Computed values

At the r²SCAN level, monoclinic CuNb2O6 (space group P21/c) shows a Cu 3d electron count per atom (filled states) of 9.2, an occupied Cu 3d band center relative to the valence band maximum of -2.03 eV, a Nb 4d electron count per atom (filled states) of 2.5, an occupied Nb 4d band center relative to the valence band maximum of -4.44 eV, an O 2p electron count per atom (filled states) of 4.9 and an occupied O 2p band center relative to the valence band maximum of -3.32 eV. According to r²SCAN, rhombohedral Ti5C4O (space group R-3m, No. 166) has a Ti 3d electron count per atom (filled states) of 2.7, an EF-referenced center of mass of the occupied Ti 3d partial DOS of -3.69 eV, a C 2p electron count per atom (filled states) of 3.4, an EF-referenced center of mass of the occupied C 2p partial DOS of -3.64 eV, an O 2p electron count per atom (filled states) of 5.0 and an EF-referenced center of mass of the occupied O 2p partial DOS of -6.94 eV. According to r²SCAN, tetragonal ZnCuZrHf (space group P4mm, No. 99) has a Hf 5d electron count per atom (filled states) of 3.4, an EF-referenced center of mass of the occupied Hf 5d partial DOS of -2.13 eV, a Zr 4d electron count per atom (filled states) of 3.4, an EF-referenced center of mass of the occupied Zr 4d partial DOS of -1.67 eV, a Cu 3d electron count per atom (filled states) of 9.6 and an EF-referenced center of mass of the occupied Cu 3d partial DOS of -3.39 eV. At the r²SCAN level, MoRuSi (space group Pnma) shows a Mo 4d electron count per atom (filled states) of 5.2, an EF-referenced center of mass of the occupied Mo 4d partial DOS of -2.71 eV, a Ru 4d electron count per atom (filled states) of 7.4, an EF-referenced center of mass of the occupied Ru 4d partial DOS of -2.99 eV, a Si 3p electron count per atom (filled states) of 2.7 and an EF-referenced center of mass of the occupied Si 3p partial DOS of -4.24 eV. At the r²SCAN level, orthorhombic CuLu2RbSe3S (space group Cmcm, No. 63) shows a Rb 4p electron count per atom (filled states) of 6.0, an occupied Rb 4p band center relative to the valence band maximum of -10.76 eV, a Lu 5d electron count per atom (filled states) of 1.9, a Lu 4f electron count per atom (filled states) of 14, an occupied Lu 4f band center relative to the valence band maximum of -5.07 eV and a Cu 3d electron count per atom (filled states) of 9.7. At the r²SCAN level, trigonal Sn2AuNi (space group P-3m1, No. 164) shows a Ni 3d electron count per atom (filled states) of 8.9, an EF-referenced center of mass of the occupied Ni 3d partial DOS of -1.99 eV, an Au 5d electron count per atom (filled states) of 9.6, an EF-referenced center of mass of the occupied Au 5d partial DOS of -5.26 eV, a Sn 5s electron count per atom (filled states) of 1.6 and an EF-referenced center of mass of the occupied Sn 5s partial DOS of -7.51 eV. At the r²SCAN level, orthorhombic GaNb3Si (space group Cmmm, No. 65) shows a Si 3p electron count per atom (filled states) of 2.7 and an EF-referenced center of mass of the occupied Si 3p partial DOS of -4.00 eV. According to r²SCAN, orthorhombic PtV12Ge3 (space group Pmmm, No. 47) has a V 3d electron count per atom (filled states) of 4.0, an EF-referenced center of mass of the occupied V 3d partial DOS of -1.61 eV, a Pt 5d electron count per atom (filled states) of 8.7, an EF-referenced center of mass of the occupied Pt 5d partial DOS of -5.00 eV, a Ge 4s electron count per atom (filled states) of 1.3 and an EF-referenced center of mass of the occupied Ge 4s partial DOS of -9.71 eV. At the r²SCAN+rVV10 level, CrPSe3S (space group C2/m) shows a Cr 3d electron count per atom (filled states) of 4.7, an occupied Cr 3d band center relative to the valence band maximum of -2.26 eV, a P 3p electron count per atom (filled states) of 2.9, a Se 4p electron count per atom (filled states) of 4.4, an occupied Se 4p band center relative to the valence band maximum of -2.88 eV and a S 3p electron count per atom (filled states) of 4.6. According to r²SCAN, monoclinic Ga2ZnCu6 (space group C2/m, No. 12) has a Cu 3d electron count per atom (filled states) of 9.8, an EF-referenced center of mass of the occupied Cu 3d partial DOS of -3.47 eV, a Zn 3d electron count per atom (filled states) of 10, an EF-referenced center of mass of the occupied Zn 3d partial DOS of -7.86 eV, a Ga 4s electron count per atom (filled states) of 1.3 and an EF-referenced center of mass of the occupied Ga 4s partial DOS of -7.24 eV. At the r²SCAN level, CuAg2ZnGa (space group Imm2) shows a Cu 3d electron count per atom (filled states) of 9.8, an EF-referenced center of mass of the occupied Cu 3d partial DOS of -3.08 eV, an Ag 4d electron count per atom (filled states) of 9.8, an EF-referenced center of mass of the occupied Ag 4d partial DOS of -5.30 eV, a Zn 3d electron count per atom (filled states) of 10 and an EF-referenced center of mass of the occupied Zn 3d partial DOS of -7.70 eV. According to r²SCAN, hexagonal Al4Au6Ca (space group P-6m2, No. 187) has an Au 5d electron count per atom (filled states) of 9.6, an EF-referenced center of mass of the occupied Au 5d partial DOS of -5.40 eV, an Al 3p electron count per atom (filled states) of 2.5 and an EF-referenced center of mass of the occupied Al 3p partial DOS of -4.06 eV. At the r²SCAN level, Mg2Au2Ga3 (space group C2/m) shows an Au 5d electron count per atom (filled states) of 9.6, an EF-referenced center of mass of the occupied Au 5d partial DOS of -5.79 eV, a Ga 4s electron count per atom (filled states) of 1.3, an EF-referenced center of mass of the occupied Ga 4s partial DOS of -6.77 eV, a Ga 4p electron count per atom (filled states) of 2.6 and an EF-referenced center of mass of the occupied Ga 4p partial DOS of -3.88 eV. According to r²SCAN+rVV10, orthorhombic GaZn2Ba6 (space group Fmmm, No. 69) has a Ga 4p electron count per atom (filled states) of 3.3 and an EF-referenced center of mass of the occupied Ga 4p partial DOS of -0.91 eV. At the r²SCAN level, orthorhombic TaYb2NaO6 (space group Pmn21, No. 31) shows an Yb 5d electron count per atom (filled states) of 1.2, an occupied Yb 5d band center relative to the valence band maximum of -3.10 eV, an Yb 4f electron count per atom (filled states) of 13, an occupied Yb 4f band center relative to the valence band maximum of -1.40 eV, a Ta 5d electron count per atom (filled states) of 2.3 and an occupied Ta 5d band center relative to the valence band maximum of -3.98 eV. At the r²SCAN level, monoclinic Cu2Ni4La3 (space group C2/m, No. 12) shows a La 5d electron count per atom (filled states) of 2.3, an EF-referenced center of mass of the occupied La 5d partial DOS of -2.44 eV, a La 4f electron count per atom (filled states) of 0.2, an EF-referenced center of mass of the occupied La 4f partial DOS of -1.81 eV, a Ni 3d electron count per atom (filled states) of 8.9 and an EF-referenced center of mass of the occupied Ni 3d partial DOS of -1.68 eV. At the r²SCAN level, orthorhombic In2RhMg2 (space group Ibam, No. 72) shows a Rh 4d electron count per atom (filled states) of 8.7, an EF-referenced center of mass of the occupied Rh 4d partial DOS of -2.35 eV, an In 5s electron count per atom (filled states) of 1.4, an EF-referenced center of mass of the occupied In 5s partial DOS of -5.51 eV, an In 5p electron count per atom (filled states) of 2.5 and an EF-referenced center of mass of the occupied In 5p partial DOS of -2.82 eV. At the r²SCAN level, Ag3V4S8 (space group Cm) shows an Ag 4d electron count per atom (filled states) of 9.8, an occupied Ag 4d band center relative to the valence band maximum of -3.87 eV, a V 3d electron count per atom (filled states) of 3.7, an occupied V 3d band center relative to the valence band maximum of -2.19 eV, a S 3p electron count per atom (filled states) of 4.7 and an occupied S 3p band center relative to the valence band maximum of -3.50 eV. According to r²SCAN+rVV10, triclinic C15H12F3N3 (space group P-1, No. 2) has a F 2p electron count per atom (filled states) of 5.1 and an occupied F 2p band center relative to the valence band maximum of -6.82 eV. According to r²SCAN, tetragonal GaMoNbTi (space group P4mm, No. 99) has a Ga 4s electron count per atom (filled states) of 1.1, an EF-referenced center of mass of the occupied Ga 4s partial DOS of -7.03 eV, a Ga 4p electron count per atom (filled states) of 2.4 and an EF-referenced center of mass of the occupied Ga 4p partial DOS of -2.78 eV. According to r²SCAN+rVV10, CaLa5Se8 (space group I-4) has a La 5d electron count per atom (filled states) of 1.9, a La 4f electron count per atom (filled states) of 0.2, an EF-referenced center of mass of the occupied La 4f partial DOS of -3.20 eV, a Se 4p electron count per atom (filled states) of 4.6 and an EF-referenced center of mass of the occupied Se 4p partial DOS of -4.26 eV. At the r²SCAN level, monoclinic Pt2PdLa4 (space group C2/m, No. 12) shows a Pt 5d electron count per atom (filled states) of 8.8 and an EF-referenced center of mass of the occupied Pt 5d partial DOS of -3.83 eV. According to r²SCAN+rVV10, C9H9NO3S (space group P-1) has a C 2p electron count per atom (filled states) of 2.8, an occupied C 2p band center relative to the valence band maximum of -5.07 eV, a H 1s electron count per atom (filled states) of 0.7, an occupied H 1s band center relative to the valence band maximum of -5.57 eV, an O 2p electron count per atom (filled states) of 4.7 and an occupied O 2p band center relative to the valence band maximum of -3.76 eV. According to r²SCAN+rVV10, CsNaSr2Cl6 (space group R3) has a Cs 5p electron count per atom (filled states) of 6.0, an occupied Cs 5p band center relative to the valence band maximum of -5.82 eV, a Cl 3p electron count per atom (filled states) of 5.8 and an occupied Cl 3p band center relative to the valence band maximum of -0.81 eV. According to r²SCAN, Cu6Zn3Ga (space group P21/m) has a Cu 3d electron count per atom (filled states) of 9.8, an EF-referenced center of mass of the occupied Cu 3d partial DOS of -3.40 eV, a Zn 3d electron count per atom (filled states) of 10, an EF-referenced center of mass of the occupied Zn 3d partial DOS of -7.81 eV, a Ga 4s electron count per atom (filled states) of 1.3 and an EF-referenced center of mass of the occupied Ga 4s partial DOS of -7.13 eV. At the r²SCAN level, orthorhombic Bi2CoSc5 (space group Pbam, No. 55) shows a Sc 3d electron count per atom (filled states) of 1.9, an EF-referenced center of mass of the occupied Sc 3d partial DOS of -1.70 eV, a Co 3d electron count per atom (filled states) of 7.9, an EF-referenced center of mass of the occupied Co 3d partial DOS of -2.02 eV, a Bi 6s electron count per atom (filled states) of 1.7 and an EF-referenced center of mass of the occupied Bi 6s partial DOS of -11.69 eV. According to r²SCAN, tetragonal ScBa2O4 (space group I4/mmm, No. 139) has a Ba 5p electron count per atom (filled states) of 5.9, an EF-referenced center of mass of the occupied Ba 5p partial DOS of -10.53 eV, a Sc 3d electron count per atom (filled states) of 1.3, an EF-referenced center of mass of the occupied Sc 3d partial DOS of -1.99 eV, an O 2p electron count per atom (filled states) of 5.1 and an EF-referenced center of mass of the occupied O 2p partial DOS of -1.35 eV. According to r²SCAN+U, chalcomenite (CuSeO3·2H2O) has an O 2p electron count per atom (filled states) of 5.0 and an occupied O 2p band center relative to the valence band maximum of -3.31 eV. At the r²SCAN level, orthorhombic IrRh4La2B4 (space group Fmmm, No. 69) shows a La 5d electron count per atom (filled states) of 2.0, an EF-referenced center of mass of the occupied La 5d partial DOS of -3.45 eV, a La 4f electron count per atom (filled states) of 0.2, an EF-referenced center of mass of the occupied La 4f partial DOS of -2.59 eV, a Rh 4d electron count per atom (filled states) of 8.1 and an EF-referenced center of mass of the occupied Rh 4d partial DOS of -3.82 eV. According to r²SCAN, CaPd2Zn2 (space group I4/mmm) has a Pd 4d electron count per atom (filled states) of 9.6, an EF-referenced center of mass of the occupied Pd 4d partial DOS of -3.14 eV, a Zn 3d electron count per atom (filled states) of 10 and an EF-referenced center of mass of the occupied Zn 3d partial DOS of -7.38 eV. According to r²SCAN+U, tetragonal MoSnGaO6 (space group P42nm, No. 102) has a Ga 4s electron count per atom (filled states) of 0.5, an occupied Ga 4s band center relative to the valence band maximum of -6.26 eV, a Ga 4p electron count per atom (filled states) of 0.7, an occupied Ga 4p band center relative to the valence band maximum of -4.32 eV, a Sn 5s electron count per atom (filled states) of 0.6 and an occupied Sn 5s band center relative to the valence band maximum of -6.84 eV. At the r²SCAN level, rhombohedral Cr8ZnAg3Se16 (space group R3m, No. 160) shows an Ag 4d electron count per atom (filled states) of 9.7, an EF-referenced center of mass of the occupied Ag 4d partial DOS of -3.82 eV, a Zn 3d electron count per atom (filled states) of 10, an EF-referenced center of mass of the occupied Zn 3d partial DOS of -6.96 eV, a Cr 3d electron count per atom (filled states) of 4.7 and an EF-referenced center of mass of the occupied Cr 3d partial DOS of -2.01 eV.